First-principles data

- Mg2Ge2AsP3 in C2: HSE06 hybrid DFT calculated least direct gap 2.03 eV, density 3.31 g/cm³, energy above competing phases 9 meV/atom
- HgGa4As4Se in R3m: r2SCAN+rVV10 calculated least direct gap 0.53 eV
- CaMg5O6 in C2/m: HSE06 hybrid DFT calculated least direct gap 6.21 eV
- thorium nitride iodide in P4/nmm: HSE06 hybrid DFT calculated least direct gap 3.72 eV, calculated band gap with spin-orbit coupling 3.43 eV
- BaSb2O4 in C2/m: HSE06 hybrid DFT calculated least direct gap 4.31 eV
- ScInSe3 in Cmc2_1: HSE06 hybrid DFT calculated least direct gap 2.17 eV
- Cu2CdSiTeSe3 in Cm: HSE06 hybrid DFT calculated least direct gap 1.40 eV, calculated band gap with spin-orbit coupling 1.29 eV, density 5.46 g/cm³, energy above competing phases 13 meV/atom
- MgIn2Se2S2 in R-3m: HSE06 hybrid DFT calculated least direct gap 2.13 eV